Calculated properties

Within LAK on r²SCAN geometries, an In atom (bonded to 6 O; 2.81 Å from the defect) at interstitial H (charge -1; as H on metal; nearest metals Ga at 1.7 Å, In at 1.8 Å, Ga at 2.3 Å, In at 2.8 Å and Ga at 3.6 Å) in amorphous In-Ga oxide (In:Ga = 1:5) (remark: such values missed their lab check, which had only other elements; a learned potential made the glass; usually not the lowest form at this charge) is found to have a quadrupole coupling C_Q of ¹¹⁵In of 236 MHz.
Within LAK on r²SCAN geometries, an In atom (bonded to 6 O; 3.52 Å from the defect) at an O vacancy (charge +2; the missing O was bonded to 1 In and 2 Ga; nearest metals Ga at 2.1 Å, In at 2.3 Å, Ga at 2.4 Å, Ga at 3.0 Å and In at 3.5 Å) in amorphous In-Ga-O with In:Ga = 1:1 (remark: such values missed their lab check, which had only other elements; a learned potential made the glass) is found to have a quadrupole coupling C_Q of ¹¹⁵In of 108 MHz.
Within r2SCAN meta-GGA, an In atom (with a share of the trapped electrons; neighbours O at 2.05, 2.18 and 2.21 Å; nearest metal In at 2.90 Å; 2.69 Å from the defect) at an O vacancy holding one H (charge -1; as H on metal; the missing O was bonded to 1 In and 2 Zn; nearest metals Zn at 1.9 Å, Zn at 2.0 Å, In at 2.4 Å, In at 2.7 Å and Zn at 2.8 Å) in amorphous 5:1:6 indium-gallium-zinc oxide (remark: such values missed their lab check, which had only other elements; a learned potential made the glass; metals trap two of the electrons, and in HSE06 such forms are almost never as stable as charge +1) is found to have a quadrupole coupling C_Q of ¹¹⁵In of -279 MHz and a field-gradient asymmetry η of 0.73.
Within r2SCAN meta-GGA, an In atom (neighbours O at 2.00, 2.06, 2.14, 2.19 and 2.33 Å; nearest metal Zn at 2.84 Å; 2.23 Å from the defect) at an O vacancy (charge +2; the missing O was bonded to 2 In and 1 Ga; nearest metals Ga at 2.0 Å, In at 2.2 Å, In at 2.5 Å, Ga at 3.3 Å and Zn at 3.6 Å) in amorphous 2:1:2 indium-gallium-zinc oxide (remark: such values missed their lab check, which had only other elements; a learned potential made the glass; includes a lasting rearrangement of the glass) is found to have a quadrupole coupling C_Q of ¹¹⁵In of -353 MHz and a field-gradient asymmetry η of 0.25.
Within HSE06 on r²SCAN geometries, an In atom (bonded to 5 O; 3.70 Å from the defect) at an O vacancy (charge +2; the missing O was bonded to 4 In; nearest metals In at 2.1 Å, In at 2.2 Å, In at 2.5 Å, In at 2.6 Å and Zn at 3.4 Å) in amorphous In-Ga-Zn oxide (In:Ga:Zn = 10:1:1) (remark: such values missed their lab check, which had only other elements; a learned potential made the glass) is found to have a quadrupole coupling C_Q of ¹¹⁵In of 337 MHz.
Within r2SCAN meta-GGA, an In atom (bonded to 6 O; 3.95 Å from the defect) at interstitial H (charge -1; as H on metal; nearest metals Zn at 1.6 Å, Zn at 1.7 Å, Zn at 2.0 Å, Zn at 2.6 Å and Zn at 3.4 Å) in amorphous In-Zn oxide (In:Zn = 1:3) (remark: such values missed their lab check, which had only other elements; a learned potential made the glass; usually not the lowest form at this charge) is found to have a quadrupole coupling C_Q of ¹¹⁵In of -164 MHz and a field-gradient asymmetry η of 0.73.
Within r²SCAN with semicore states, an In atom (bonded to 5 O at 2.08 to 2.23 Å) in amorphous 3:2:1 indium-gallium-zinc oxide (defect-free, quenched sample 5) (remark: such values missed their lab check, which had only other elements; a learned potential made the glass; the sign means little, as η is near 1) is found to have a quadrupole coupling C_Q of ¹¹⁵In of 241 MHz.
An In atom (with a share of the trapped electrons; neighbours O at 2.16, 2.17 and 2.19 Å; H at 1.91 Å; nearest metal In at 2.91 Å; 1.56 Å from the defect) at an O vacancy with one H 2.5 Å away (charge -1; as H on metal; the missing O was bonded to 4 In; the metals nearest to the vacant site are In at 1.6 Å, In at 1.9 Å, In at 2.4 Å, In at 2.6 Å and Zn at 3.6 Å) in amorphous In-Zn-O with In:Zn = 2:1 was studied in HSE06 on r²SCAN geometries (remark: such values missed their lab check, which had only other elements; a learned potential made the glass; it may ionize in a larger cell; metals trap two of the electrons, and in HSE06 such forms are almost never as stable as charge +1), where its quadrupole coupling C_Q of ¹¹⁵In equals 178 MHz and its field-gradient asymmetry η equals 0.40.
Within r2SCAN meta-GGA, an In atom (bonded to 6 O; 2.36 Å from the defect) at interstitial H (charge -1; as a hydroxyl; nearest metals In at 2.3 Å, In at 2.4 Å, In at 2.7 Å, In at 2.9 Å and In at 2.9 Å) in amorphous In-Ga-O with In:Ga = 3:1 (remark: such values missed their lab check, which had only other elements; a learned potential made the glass; metals trap two of the electrons, and in HSE06 such forms are almost never as stable as charge +1; the sign means little, as η is near 1) is found to have a quadrupole coupling C_Q of ¹¹⁵In of 139 MHz and a field-gradient asymmetry η of 1.
Within r2SCAN meta-GGA, an In atom (bonded to 6 O; 3.84 Å from the defect) at an O vacancy (charge 0; the missing O was bonded to 2 In and 1 Ga; nearest metals Ga at 1.6 Å, In at 1.9 Å, In at 2.6 Å, Ga at 3.1 Å and In at 3.6 Å) in amorphous In-Ga-O with In:Ga = 2:1 (remark: such values missed their lab check, which had only other elements; a learned potential made the glass) is found to have a quadrupole coupling C_Q of ¹¹⁵In of -237 MHz and a field-gradient asymmetry η of 0.72.
An In atom (bonded to 6 O; to 5 O without the defect; 3.39 Å from the defect) at interstitial H (charge -1; as H on metal; nearest metals Zn at 1.8 Å, In at 2.0 Å, In at 2.1 Å, Zn at 2.9 Å and Zn at 2.9 Å) in amorphous In-Zn-O with In:Zn = 1:2 was studied in r2SCAN meta-GGA (remark: such values missed their lab check, which had only other elements; a learned potential made the glass; usually not the lowest form at this charge; includes a lasting rearrangement of the glass), where its quadrupole coupling C_Q of ¹¹⁵In equals -136 MHz and its field-gradient asymmetry η equals 0.59.
An In atom (bonded to 6 O at 2.09 to 2.39 Å) in amorphous In2O3 (defect-free, quenched sample 5) was studied in r²SCAN with semicore states (remark: such values missed their lab check, which had only other elements; a learned potential made the glass), where its quadrupole coupling C_Q of ¹¹⁵In equals -189 MHz.